Computed values

tetragonal Ra2Fe3O6(O2) (I-42m) by HSE06 => largest atomic moment 3.72 μB, magnetisation 0.05 T, lead of parallel spins over the best other order -331 meV per magnetic atom
triclinic ZrMo2O5 (P1) by r²SCAN => largest atomic moment 0.42 μB, magnetisation 0.00 T
orthorhombic TiVO4 (Cmmm) by r2SCAN+U => largest atomic moment 0.83 μB, magnetisation 0.00 T, lead of parallel spins over the best other order -2 meV per magnetic atom
tetragonal Zn9Be2Mn2As2Te10 (P-4m2) by r2SCAN+rVV10 => largest atomic moment 4.00 μB, magnetisation 0.00 T, lead of parallel spins over the best other order -437 meV per magnetic atom